Simulation summary

HSE06 hybrid DFT predicts that Na2Li2PbSb2 (R-3m) has an electron band mass of 0.21 m_0.
HISS gives Cs2PaF7 (C2/c) a theoretical energy gap of 7.37 eV.
HISS+SOC predicts that a tetragonal ordered In0.2Ga0.8Sb(100) slab (No. 82) (thickness t = 9.8 Å) has a theoretical energy gap of 1.20 eV.
r2SCAN meta-GGA predicts that a neutral vacant Pd site (Va_Pd) (12-fold site) in hexagonal Pd6Cu2Ge (No. 189) (27-atom supercell, elemental reference states) has an energy of formation of 1.31 eV.
DFT (PBEsol) predicts that monoclinic InSc2AlO6 (No. 8) has a volume per atom of 11.5 Å^3/atom.
WC gives a film with its surfaces parallel to the (110) planes of MgIrZn (thickness ≈ 9 Å, In substituted for the outermost Mg) a theoretical energy gap of 0.00 eV.
r2SCAN+SOC predicts that a neutral Y vacancy in Y3Ag3SnSe8 (R-3m) (30-atom cell, from the pure elements) (remark: doubtful: it includes the strain energy of another functional's geometry) has an energy of formation of 7.05 eV.
r2SCAN meta-GGA predicts that a neutral vacant Pd site (Va_Pd) (next to 3 Mg, 7 Pd and 2 Sb) in monoclinic MgPd4Sb (No. 12) (36 atoms per supercell) has a density of electronic states g(E) within roughly 0.4 eV on either side of the Fermi level of 0.361 states/eV per atom.